Within HSE06, CuPS (Pna21) is found to have a calculated least direct gap of 1.64 eV.

Gd₂IrTe(010) surface (Cmcm, no. 63) was studied in r2SCAN+rVV10, where its surface energy equals 0.34 J/m2.

Within r2SCAN, LaVO₄ (Cmce, no. 64) is found to have a formation energy of -3.29 eV/atom.

CsAsS (R-3, no. 148) was studied in r2SCAN+rVV10, where its shear modulus equals 6 GPa and its Young's modulus equals 15 GPa.